First-principles data

| compound | system | method | remark | isotropic O-17 hyperfine coupling constant of the atom with the largest spin density, charge state +2 [MHz] |
|---|---|---|---|---|
| defect complex V_In + 2 H near the heterointerface of an amorphous HfO₂ film on amorphous In₃GaZn₂O₈ | 3.2 Å into the amorphous In3GaZn2O8 from interface 1 | HSE | one site in one model; this method missed its lab check | -50.0 |